Within LC-ωPBE-D3(BJ)/SMD//B3LYP-D4, the reaction of the HF₂⁻ anion with SiH₂(OH)–GeH₃ (model compound for SiGe) that cleaves the Si–Ge linkage in water (3 further explicit waters, etchant at 1 mol/L, associative path) (remark: this method missed its lab check) is found to have a Gibbs energy of the product complex relative to the separated reactants (25 °C) of -81.8 kJ/mol.